DFT results

The (112̄0) surface of CuPt-ordered In₀.₅Ga₀.₅Sb in R3m (9.1 Å slab) was studied in r²SCAN, where its electron affinity equals 3.90 eV.